First-principles data

AgGaGeO4 (I-4), (110) surface, ending in O over Ge, from the bulk band edges / HSE06 hybrid DFT / EA 5.41 eV
Ti6Al2N (P-3m1), (10-11) surface, ending in TiAl over N / r2SCAN meta-GGA / workfunction 3.78 eV
(010)-oriented MgTa2S4 surface (No. 44), top layer Mg, then 2 S / r2SCAN meta-GGA / workfunction 4.11 eV
Lu3ScO6 (R-3) / r2SCAN meta-GGA / E_above_hull 0.0 meV/atom / cohesive energy (E_coh) 7.27 eV atom⁻¹ / mass density 8.27 g/cm^3
Ag2Ta4O11 (No. 167), point defect V(Ta), Wyckoff position 6b (0, 0, 0), chemical potentials fixed by the host's decomposition products / r2SCAN with HSE06 band edges (remark: further charges may be stable) / E_f(q = -4, E_F = E_VBM) 11.86 eV / E_f(q = -5, E_F = E_VBM) 13.43 eV
Li3AlN2 (lithium aluminum nitride) (No. 206), point defect Fe(Li) / r2SCAN with HSE06 band edges / number of unpaired spins in charge state +2 5 / number of unpaired spins in charge state +1 4 / number of unpaired spins in charge state 0 3
BaB2Se4 (Cc), N on Se's site, site 4a at 0.31 0.05 0.79 / r2SCAN+rVV10 with HSE06 band edges (remark: further charges may be stable) / acceptor ionization energy (1-/0) 0.95 eV / transition level ε(1-/0) measured down from the CBM 1.98 eV
(021)-oriented Nb5B6 surface (No. 65), top layer a half layer of Nb, then B / r2SCAN meta-GGA / workfunction 4.62 eV
(10-10)-oriented LaCo4B surface (No. 191), top layer CoB, then 4 Co / r2SCAN meta-GGA / workfunction 5.01 eV
(2-10)-oriented Cu2V6O15 surface (No. 2), top layer Cu, then V6O15 / r2SCAN meta-GGA / surface energy 0.77 J/m2
VxSn1−xO2 (x = 0.125) (No. 65), statistically disordered mixed crystal / r2SCAN+U (remark: The cell didn't keep the structure that is given, since the atoms of one kind of site moved 0.13 Å together, so its values are those of a distorted form) / mixing energy 14.0 meV/atom / interaction parameter Ω 0.384 eV per shared site / net spin magnetization 0.04 μB per atom / mass density 6.65 g/cm^3 / (V − V_Vegard)/V_Vegard 0.4 %
(110)-oriented Cu2MoO4 surface (No. 70), top layer O, then Cu2MoO2, from the bulk band edges / r2SCAN meta-GGA / EA 4.26 eV